DFT results

tetragonal ZrHfBiLiO₆ (space group I4̄); RPBE; formation energy: -2.5 eV atom⁻¹
rhombohedral Zn₄Mg₃O₇ (space group R3m), R3m atomic arrangement with 43% mixed pairs; MACE-MPA-0 (machine-learned potential); formation energy: -2.1 eV atom⁻¹
HgPbTe2 (space group P4/mmm); vdW-DF2; formation energy: -0.2 eV atom⁻¹
cubic AlZnPdLu (space group F4̄3m); MACE-MPA-0 (machine-learned potential); formation energy: -0.6 eV atom⁻¹
In5PAs2Sb2 (space group Imm2); DFT-PBE; formation energy: -0.2 eV atom⁻¹
TlCdI3 (space group Cmcm); PET-MAD-S 1.6 (machine-learned potential); formation energy: -0.9 eV atom⁻¹
SnSi2CGe2 (space group P3m1); DFT-PBEsol (remark: doubtful: the cell's symmetry or starting geometry may have kept it from a lower structure); formation energy: 0.5 eV atom⁻¹
tetragonal Zr₂LaNaO₆ (space group I4̄2m); DFT-PBE; formation energy: -3.2 eV atom⁻¹
hexagonal calcium selenate (space group P6₂22); MACE-MPA-0 (machine-learned potential); formation energy: -1.8 eV atom⁻¹; vs experiment: CaSeO4 (phase not stated): formation enthalpy -265.25 kcal/mol (298 K)
monoclinic ordered Na₀.₅Li₀.₅Si (space group C2/c); DFT-PBE; formation energy: 0.2 eV atom⁻¹
orthorhombic CdNiGe₈ (space group C222); revPBE; formation energy: 0.2 eV atom⁻¹
rhombohedral InSc₂Y₂N₅ (space group R3m); DFT-PBEsol (remark: doubtful: it includes the strain energy of another functional's geometry); formation energy: -1.5 eV atom⁻¹
tetragonal MgCuRbF₄ (space group P4/mmm); SevenNet-0 (machine-learned potential); formation energy: -2.4 eV atom⁻¹
L12 Pd₃Au; PW91; formation energy: -0.1 eV atom⁻¹
tetragonal Na₅Au₃O₄ (space group I4/mmm); optB88-vdW; formation energy: -1.1 eV atom⁻¹
MnFePt2 (space group Pmmm); PET-OMat-S (machine-learned potential); formation energy: -0.3 eV atom⁻¹
orthorhombic PbCsBr₂I (space group Amm2); DFT-PBEsol; formation energy: -1.3 eV atom⁻¹
monoclinic ordered NiGe₀.₅Si₀.₅ (space group P2₁/m); PET-OMat-S (machine-learned potential); formation energy: -0.4 eV atom⁻¹
PrTiO2S (space group P4/mmm); LAK (remark: not the ground state; doubtful: it includes the strain energy of another functional's geometry); formation energy: -2.9 eV atom⁻¹
In5AlN6 (space group P-4m2); PET-MAD-S 1.6 (machine-learned potential); formation energy: -0.3 eV atom⁻¹
trigonal TiSnTe₄ (space group P3̄m1); SevenNet-l3i5 (machine-learned potential) (remark: doubtful: it includes the strain energy of another functional's geometry); formation energy: -0.4 eV atom⁻¹
hexagonal silicon carbide (space group P6₃/mmc); PW91 (remark: doubtful: it includes the strain energy of another functional's geometry); formation energy: 0.6 eV atom⁻¹; vs experiment: SiC (β, cubic, F-43m): formation enthalpy -65.3 kJ/mol (298 K)
trigonal LAO (space group P3m1); revPBE (remark: doubtful: it includes the strain energy of another functional's geometry); formation energy: -2.5 eV atom⁻¹; vs experiment: La2Al2O6 (R-3c): formation enthalpy -3588 kJ/mol, or -3.7185 eV/atom (298 K)
W3MoS4Se4 (space group P-6m2); PBE+D3(BJ); formation energy: -0.8 eV atom⁻¹